compound	symmetry	system	theory	remark	result
Co3Cu	R-3m	(11-20) surface, 6.1 Å film	r²SCAN+rVV10	-	electronic DOS in a window of about ±0.2 eV centered on the Fermi energy 0.683 states/eV per atom; spin polarization P close to the Fermi level -61.81 %; largest atomic spin magnetic moment 2.098 μB
TaTe2 (tantalum(IV) telluride)	R3m, #160	2D form, 2 layers	HSE03+SOC	-	electronic DOS in a window of about ±0.2 eV centered on the Fermi energy 0.576 states/eV per atom
PtRh2Ir (110) surface	P4/mmm, #123	9.6 Å film	DFT-r2SCAN	-	electronic DOS in a window of about ±0.2 eV centered on the Fermi energy 1.360 states/eV per atom
SnHgCa (10-10) surface	P63mc, #186	8.3 Å film	r²SCAN+SOC	-	electronic DOS in a window of about ±0.2 eV centered on the Fermi energy 0.535 states/eV per atom
PdBaGeSi2 (100) surface	I4mm, #107	4.4 Å film	DFT (LDA)	doubtful	electronic DOS in a window of about ±0.2 eV centered on the Fermi energy 0.543 states/eV per atom
Zr2NbIn	P4/mmm	-	r²SCAN+D3(BJ)	-	electronic DOS in a window of about ±0.2 eV centered on the Fermi energy 0.949 states/eV per atom; average v_F 3.648 10⁵ m/s
AlPt3 (311) surface	Pm-3m, #221	3.5 Å film	HISS	doubtful	electronic DOS in a window of about ±0.2 eV centered on the Fermi energy 0.618 states/eV per atom
MoCu2Br6	R-3, #148	2D form, 1 layer	r²SCAN+D3(BJ)	-	electronic DOS in a window of about ±0.2 eV centered on the Fermi energy 0.668 states/eV per atom; spin polarization P close to the Fermi level 98.47 %; largest atomic spin magnetic moment 2.037 μB